We ran r²SCAN with semicore states on a Ga atom (bonded to 4 O at 1.80 to 1.90 Å) in InGaZnO4 quenched into the amorphous state at 3 K ps⁻¹ (defect-free, quenched sample 2) (remark: such values missed their lab check; a learned potential made the glass) and found that its ⁷¹Ga quadrupole coupling constant (C_Q) is -16.7 MHz.
We ran HSE06 on r²SCAN geometries on a Ga atom (bonded to 4 O; 3.06 Å from the defect) at an O vacancy holding two H (charge +2; as one H on metal and a hydroxyl; the missing O was bonded to 2 In and 1 Ga; nearest metals Ga at 1.9 Å, In at 2.1 Å, In at 2.2 Å, Ga at 3.2 Å and Ga at 3.2 Å) in amorphous In-Ga-Zn-O (In:Ga:Zn = 1:3:2) (remark: such values missed their lab check; a learned potential made the glass) and found that its ⁷¹Ga quadrupole coupling constant (C_Q) is 24.1 MHz.
We ran HSE06 on r²SCAN geometries on a Ga atom (bonded to 5 O; to 4 O without the defect; 2.42 Å from the defect) at interstitial H (charge -1; as a hydroxyl; nearest metals Ga at 2.4 Å, Ga at 2.4 Å, Ga at 2.5 Å, Ga at 2.8 Å and Ga at 3.2 Å) in Ga2O3 in the amorphous state (remark: such values missed their lab check; a learned potential made the glass; metals trap two of the electrons, and in HSE06 such forms are almost never as stable as charge +1; includes a lasting rearrangement of the glass) and found that its ⁷¹Ga quadrupole coupling constant (C_Q) is 23.0 MHz.